First-principles data

monolayer NbOBr2 (NbOI2 type), +2% uniaxial strain along the halogen-bridged direction with the perpendicular axis clamped, polar-start relaxation
functional: r²SCAN+rVV10
remark: this method missed its lab check
metal off-centering along the M–O chain direction: 0.111 Å

an NbOI2-type monolayer of NbOCl2, at -1% biaxial strain, relaxed from a polar start
functional: r²SCAN+rVV10
remark: this method missed its lab check
metal off-centering along the M–O chain direction: 0.078 Å

single-layer NbOI2-type TaOClI in which Cl and I occupy alternate bridge sites and each short metal pair straddles a bridging Cl, polar initial guess, then relaxed
functional: PBEsol
remark: the same calculation in r2SCAN+rVV10 missed its lab check; it has no polar well
metal off-centering along the M–O chain direction: 0.000 Å